First-principles data

formula; symmetry; theory; G_VRH [GPa]; modulus of elasticity (Hill average) [GPa]; elastic stiffness coefficient c11 [GPa]; elastic stiffness coefficient c12 [GPa]; elastic stiffness coefficient c13 [GPa]; elastic stiffness coefficient c33 [GPa]
trigonal HfNb₃Ti₂N₆; P3m1, no. 156; PET-OMAD-S (machine-learned potential); 144.2; 367.2; 475.8; 168.2; 161.5; 493.5